DFT results

Hf$_2$Ta$_3$, (001)-oriented film, about 9 Å thick ({433} on the underlying cubic axes) / HSE / computed band gap: 0.00 eV
monoclinic TiNb$_2$Ga$_3$ in #10 / HSE / computed band gap: 0.00 eV
cubic Pt$_7$Pd in #225, Au-for-Pt substitution (next to 12 Pt), 1 in 28 / r2SCAN+SOC / density of states within about 0.4 eV of the Fermi level: 1.364 states/eV per atom
tetragonal La$_2$PdAgSb$_4$ in #115, Au-for-Pd substitution, 1 in 4 / r²SCAN / density of states within about 0.4 eV of the Fermi level: 0.469 states/eV per atom